Task: estimate the HSE06-D3(BJ)//r²SCAN+rVV10 result for the etch step (*Ge)2GeCl2 + HCl(g) → (*Ge)GeCl3 + *GeH (HCl breaking the Ge-Ge back bond; once the site has reacted with 1 Cl2) on Si0.5Ge0.5(100)-(2×1), with one Cl on each dimer atom (at a site where one Ge atom starts bonded to Cl at 2.14, Cl at 2.25, Ge at 2.43, Ge at 2.53 Å, 1.22 nm² cell) (remark: not checked against measurements; includes the strain of a crowded layer; one random arrangement of the alloy).
Answer: E_ads of the reactant prior to reaction (more negative = stronger binding) -0.29 eV and reaction energy with the separated reactants as the zero of energy -0.66 eV

Q: What does HSE06-D3(BJ)//r²SCAN+rVV10 with a CCSD(T) cluster correction give for the etch step (*O)3SiF + CF4(g) → (*O)2SiF2 + *OCF3 (CF4 breaking the Si-O back bond) on fluorine-covered α-cristobalite SiO2(101) at 4.9 F atoms/nm² (periodic slab with a lateral area of 1.63 nm²) (remark: not checked against measurements)?
A: The E_ads = E(surface + reactant) − E(surface) − E(reactant) is -0.15 eV and the product energy minus the sum of the isolated reactant energies is 0.56 eV.

Q: What does HSE06-D3(BJ)//r²SCAN+rVV10 give for the etch step (*Ge)(*Si)(*SiH)SiF + HF(g) → (*Ge)(*Si)SiF2 + *SiH2 (HF breaking the Si-Si dimer bond; Ge in place of one of the site's Si neighbours) on mono-H-terminated Si(100)-(2×1) (one H bonded to each dimer atom) (lateral cell area of 1.18 nm²) (remark: not checked against measurements)?
A: The E_ads of the reactant prior to reaction (more negative = stronger binding) is -0.32 eV and the reaction energy with the separated reactants as the zero of energy is -1.38 eV.